{"compound": "UMn", "space_group": "Fd-3m", "method": "PBEsol", "rigidity modulus [GPa]": 82, "tensile modulus [GPa]": 212}
{"compound": "Ti2WIn", "space_group": "P4/mmm", "method": "Eliashberg theory (on r2SCAN's linear response, with PBEsol's spin-orbit correction)", "linear specific heat coefficient γ_el (r2SCAN, incl. any SOC correction) [mJ/(mol K²)]": 8.95, "anisotropic Migdal–Eliashberg critical temperature T_c (r²SCAN, SOC-corrected where applicable) [K]": 1.1, "EPC constant λ (r2SCAN, SOC-corrected where applicable)": 0.44, "T_c (iso. Eliashberg, r2SCAN, incl. any SOC correction) [K]": 0.7, "defect-free London length λ_L calculated with r2SCAN, including the spin-orbit correction if any [nm]": 64, "coherence length ξ of the defect-free superconductor from r2SCAN, with any correction for spin-orbit interaction [nm]": 531}
{"compound": "La2ZnSb4", "space_group": "P-4m2", "method": "r2SCAN", "crystal density [g/cm^3]": 6.81, "signed distance to the hull of all other phases (positive above) [meV/atom]": -24, "atomization energy per atom [eV per atom]": 3.73, "DOS at the Fermi level [per eV per atom]": 0.39}
{"compound": "CaGa2Se4", "space_group": "Fddd", "method": "r2SCANh", "magnetic moment per atom [μB per atom]": 0.0}
{"compound": "BaCuCl3", "space_group": "Cmcm", "method": "r2SCAN+rVV10", "enthalpy of formation [eV per atom]": -2.0}
{"compound": "defect chalcopyrite HgAl2Te4", "system": "temperature: 300, mass of: Hg, mass: 65.0", "method": "Boltzmann equation in r2SCAN, with Hg's mass set to 65", "relative coherence contribution to the lattice thermal conductivity at room temperature (BTE, r2SCAN, one element's mass changed) [%]": 1.58, "four-phonon contribution to the total scattering rate of heat-carrying phonons at room temperature with one element's mass modified (BTE, r2SCAN) [%]": 13.1, "phonon mean free path at 50% cumulative lattice thermal conductivity at room temperature (BTE, r2SCAN, one element's mass changed) [nm]": 77.5, "r2SCAN phonon thermal conductivity in the a direction at room temperature from Boltzmann transport theory with one element's mass artificially altered [W/(m K)]": 3.05, "r2SCAN lattice thermal conductivity κ_lat in the b direction at room temperature from the Boltzmann transport equation with one element's mass altered [W/(m K)]": 3.05, "c-axis lattice thermal conductivity at room temperature from the Boltzmann transport equation in r2SCAN with the atomic mass of one element altered [W/(m K)]": 3.26}
{"compound": "ZrNi3Zn9", "space_group": "C2/m", "system": "(001) surface, no spin", "method": "r2SCAN", "vacuum work function [eV]": 4.2}
{"compound": "Hg2Ge2As3P", "space_group": "C2", "method": "r2SCAN+rVV10", "enthalpy of formation [eV per atom]": 0.0}
{"compound": "fresnoite-type Tl2V3O8", "method": "derived from Berry phases for the Born charges (r2SCAN+U)", "maximum principal value of the vanadium Born effective charge tensor [e]": 4.40}
{"compound": "ZnGaPS", "space_group": "R3m", "method": "r2SCAN with independent particles and HSE06's gap, at 589 nm", "refractive-index anisotropy Δn at 589 nm (when below the direct energy gap)": 0.057, "index of refraction at λ = 589 nm (if hν is below the direct bandgap)": 2.79}
{"compound": "Rb3Nb(O2)4", "space_group": "I-42m", "system": "gap: HSE06, wavelength: 589, thickness: 500", "method": "r2SCAN", "calculated E_P at the smallest direct gap [eV]": 0.07}
{"compound": "Li2BeSiS4", "space_group": "Pc", "method": "r2SCAN+rVV10", "crystal density [g/cm^3]": 2.10, "signed distance to the hull of all other phases (positive above) [meV/atom]": -11, "atomization energy per atom [eV per atom]": 4.26}
{"compound": "PdCd", "space_group": "P4/mmm", "method": "r2SCAN", "phonon contribution to the resistivity at room temperature along the best-conducting axis [μΩ-cm]": 2.21}
{"compound": "AgTaWO6", "space_group": "Ima2", "system": "(101) surface plane", "method": "r2SCAN+rVV10", "E_surf [J/m2]": 1.0}
{"compound": "Cd2SnSiP4", "space_group": "I-4", "method": "at 0 K, r2SCAN+rVV10", "maximum clamped Pockels coefficient r^S [pm/V]": 4.26, "largest product of refractive index cubed and clamped Pockels coefficient [pm/V]": 135.4, "clamped (n³r/ε)_max with ε along the field [pm/V]": 10.63}
{"compound": "InAl3Sb4", "space_group": "P-43m", "method": "full matrix elements in PBEsol, on HSE06's bands", "electron mobility μ_e (full matrix elements) [cm²/(V s)]": 690}